First-principles data

r²SCAN+rVV10 predicts that the reaction Ge2H6(g) → GeH3* + GeH3* (dissociative adsorption) at neighbouring atoms of two dimers in one row (bare Si and bare Si) on Si(001)-(2×1) with all other surface sites capped by H (2.36 nm² cell) (remark: not checked against measurements) has an adsorption energy before reaction (negative if bound) of -0.43 eV and a reaction energy (from the separated reactants to the product) of -2.72 eV.